Calculated properties

We ran mTASK on Na₂Pb₂S₃ in C2/m, monoclinic and found that its mean electron effective mass is 0.50 m_e.
We ran HSE06 on Ga₂Se₂SrTe₂ in Cccm, orthorhombic and found that its mean electron effective mass is 0.33 m_e.
We ran HSE06 on In4Ga2P3Sb3 in Pmm2 and found that its mean electron effective mass is 0.04 m_e.
We ran r2SCAN+rVV10 on MgAlSiN3 in P21 and found that its mean electron effective mass is 0.34 m_e.
We ran PBEsol on K2TeBr4 in I4/mmm and found that its mean electron effective mass is 0.54 m_e.
When Cl₆STl₂ in Fm3̄m, cubic is calculated with PBEsol, the mean electron effective mass is 0.51 m_e.
We ran PBEsol+D3(BJ) on CsHgBrICl in P21/m and found that its mean electron effective mass is 0.46 m_e.
When As₂InNaO₇ in C2, monoclinic is calculated with PBEsol, the mean electron effective mass is 0.34 m_e.